[DFT-r2SCAN] Ga-Zn-O in the amorphous phase (Ga:Zn at. ratio 1:5), O atom (bonded to 1 Ga and 3 Zn; 3.93 Å from the defect) at interstitial H (charge +1; as a hydroxyl; nearest metals Zn at 2.3 Å, Zn at 2.5 Å, Zn at 2.5 Å, Zn at 2.6 Å and Zn at 2.7 Å) (remark: not checked against measurements; a learned potential made the glass; without the cell's charged background, about 0.2 eV higher per unit of positive charge; with the core hole its sign may differ): initial-state chemical shift of the O 1s binding energy from its mean in the defect-free film = -0.33 eV, ΔEB(O 1s, initial state) with respect to the same site in the defect-free cell = 0.13 eV
[ωB97X-D3(BJ)] encounter complex of H2S with Rh(acac)(CO) before the gas-phase oxidative addition forming RhH(acac)(SH)(CO), singlet; acac: acetylacetonate: length of the S–H bond that is cleaved in the reaction = 1.35 Å, MBO(S–H) for the bond broken during the reaction = 0.95, Rh–S distance (bond formed in the reaction) = 2.28 Å, Mayer bond order of the Rh–S bond formed in the reaction = 0.73, Rh–H distance (bond formed in the reaction) = 2.82 Å, Mayer bond order of the Rh–H bond formed in the reaction = 0.00